According to TASK on r²SCAN geometries, In-site-doped InSb (F-43m) with 2.3×10²⁰ Zn atoms per cm³ (1.56% of that sublattice) (periodic array of neutral dopants, at the undoped r2SCAN+rVV10 lattice, no spin-orbit coupling) (remark: the same calculation in HSE06 missed its lab check) has a BM shift (undoped host, RBA, same hole density p) of 0.271 eV, an optical m* (undoped host, RBA, same hole density p) of 0.352 m₀ and a rigid-band unscreened plasma energy of the pristine host at equal hole density of 0.939 eV.
According to TASK on r²SCAN geometries, In2O3 (Ia-3) doped with zirconium to 4.8×10²⁰ cm⁻³ (1.56% of the indium sites) (periodic array of neutral dopants, site beside 6 O, at the undoped r2SCAN lattice, site symmetry 2, no spin-orbit coupling) (remark: the same calculation in HSE06 missed its lab check; another form is close in energy, and other methods may prefer it) has a Burstein–Moss shift of the undoped host at the same electron concentration in the rigid-band approximation of 0.768 eV, an optical effective mass of the undoped host in the rigid-band approximation at the same electron concentration of 0.345 m₀ and a bare plasma energy for the same number of electrons in the rigid bands of the undoped host of 1.38 eV.
At the TASK on r²SCAN+rVV10 geometries level, γ-InSe (R3m) doped with Si on 3.12% of the In sites (5.3×10²⁰ cm⁻³) (bulk layered crystal, periodic array of neutral dopants, site beside 3 Se and 1 In (in its layer's upper half, along z), at the undoped r2SCAN+rVV10 lattice, site symmetry 3m, no spin-orbit coupling) (remark: the same calculation in HSE06 missed its lab check; another form is close in energy, and other methods may prefer it; the sampled k-points may miss some valleys) shows an optical band gap widening (undoped host, same electron concentration, jellium background) of 0.813 eV, a m*_e,opt of the undoped host at matched carrier density with jellium compensation of 0.392 m₀ and an unscreened plasma frequency of the undoped host with the same number of electrons in a jellium background of 1.37 eV.
At the HSE06 on r²SCAN geometries level, heavily Te-doped GaAlAs2 (P-4m2) with 3.12% substitution on the As sublattice (6.8×10²⁰ cm⁻³) (ordered alloy, periodic array of neutral dopants, at the undoped r2SCAN lattice, no spin-orbit coupling) (remark: this method missed its lab check; the sampled k-points may miss some valleys) shows an optical band gap widening (undoped host, same electron concentration, jellium background) of 0.335 eV, a m*_e,opt of the undoped host at matched carrier density with jellium compensation of 0.323 m₀ and an unscreened plasma frequency of the undoped host with the same number of electrons in a jellium background of 1.71 eV.
At the TASK on r²SCAN geometries level, heavily mercury-doped GaAs (F-43m, 1.4×10²¹ dopant atoms/cm³ on 6.25% of the gallium sites) (periodic array of neutral dopants, at the undoped r2SCAN lattice, no spin-orbit coupling) (remark: the same calculation in HSE06 missed its lab check) shows a doping-induced increase in optical bandgap of 0.422 eV.
According to TASK on r²SCAN geometries, Se-site-doped ZnSe (F-43m) with 6.9×10²⁰ N atoms per cm³ (3.12% of that sublattice) (periodic array of neutral dopants, at the undoped r2SCAN lattice, no spin-orbit coupling) (remark: the same calculation in HSE06 missed its lab check) has a doping-induced increase in optical bandgap of 0.074 eV, a free-hole optical mass m_opt of 0.731 m₀ and a ħω_p of 1.14 eV.
According to DFT-r2SCAN, Ga-site-doped GaAs (F-43m) with 3.4×10²⁰ Ca atoms per cm³ (1.56% of that sublattice) (periodic array of neutral dopants, at the undoped r2SCAN lattice, no spin-orbit coupling) (remark: the same calculation in HSE06 missed its lab check) has a BM shift (undoped host, RBA, same hole density p) of 0.284 eV, an optical m* (undoped host, RBA, same hole density p) of 0.396 m₀ and a rigid-band unscreened plasma energy of the pristine host at equal hole density of 1.09 eV.
According to DFT-r2SCAN, Zn-site-doped ZnTe (F-43m) with 2.8×10²⁰ Al atoms per cm³ (1.56% of that sublattice) (periodic array of neutral dopants, at the undoped r2SCAN+rVV10 lattice, no spin-orbit coupling) (remark: the same calculation in HSE06 missed its lab check; the sampled k-points may miss some valleys) has an optical band gap widening (undoped host, same electron concentration, jellium background) of 0.530 eV, a m*_e,opt of the undoped host at matched carrier density with jellium compensation of 0.231 m₀ and an unscreened plasma frequency of the undoped host with the same number of electrons in a jellium background of 1.29 eV.
According to DFT-r2SCAN, P6_3mc InN with a substitutional Si_In concentration of 4.5×10²⁰ cm⁻³ (1.39% of In sites) (periodic array of neutral dopants, at the undoped r2SCAN lattice, no spin-orbit coupling) (remark: the same calculation in HSE06 missed its lab check) has a Burstein–Moss shift of the undoped host at the same electron concentration in the rigid-band approximation of 1.357 eV, an optical effective mass of the undoped host in the rigid-band approximation at the same electron concentration of 0.334 m₀ and a bare plasma energy for the same number of electrons in the rigid bands of the undoped host of 1.36 eV.
According to LAK on r²SCAN geometries, Zn2SnO4 (P4122) with W on 12.5% of the Sn sites (1.5×10²¹ cm⁻³) (periodic array of neutral dopants, at the undoped r2SCAN lattice, no spin-orbit coupling) (remark: the same calculation in HSE06 missed its lab check; dopant states pin the Fermi level, so the carrier count is an estimate) has a Burstein–Moss shift of the undoped host at the same electron concentration in the rigid-band approximation of 0.332 eV, an optical effective mass of the undoped host in the rigid-band approximation at the same electron concentration of 0.300 m₀ and a bare plasma energy for the same number of electrons in the rigid bands of the undoped host of 0.753 eV.
According to DFT-r2SCAN, heavily beryllium-doped GaAlAs2 (P-4m2) with 12.5% aluminum-site substitution (1.4×10²¹ cm⁻³) (ordered alloy, periodic array of neutral dopants, at the undoped r2SCAN lattice, no spin-orbit coupling) (remark: the same calculation in HSE06 missed its lab check) has a doping-induced increase in optical bandgap of 0.347 eV, a free-hole optical mass m_opt of 0.506 m₀ and a ħω_p of 1.93 eV.
At the TASK on r²SCAN geometries level, In2O3 (Ia-3) doped with cerium to 9.5×10²⁰ cm⁻³ (3.12% of the indium sites) (periodic array of neutral dopants, site beside 6 O, at the undoped r2SCAN lattice, site symmetry 2, no spin-orbit coupling) (remark: the same calculation in HSE06 missed its lab check; another form is close in energy, and other methods may prefer it; dopant states pin the Fermi level, so the carrier count is an estimate) shows a Burstein–Moss shift of the undoped host at the same electron concentration in the rigid-band approximation of 0.616 eV, an optical effective mass of the undoped host in the rigid-band approximation at the same electron concentration of 0.325 m₀ and a bare plasma energy for the same number of electrons in the rigid bands of the undoped host of 1.17 eV.
According to TASK on r²SCAN geometries, heavily sodium-doped ZnTe (F-43m, 1.1×10²¹ dopant atoms/cm³ on 6.25% of the zinc sites) (periodic array of neutral dopants, at the undoped r2SCAN+rVV10 lattice, no spin-orbit coupling) (remark: the same calculation in HSE06 missed its lab check) has a doping-induced increase in optical bandgap of 0.452 eV, a free-hole optical mass m_opt of 0.640 m₀ and a ħω_p of 1.55 eV.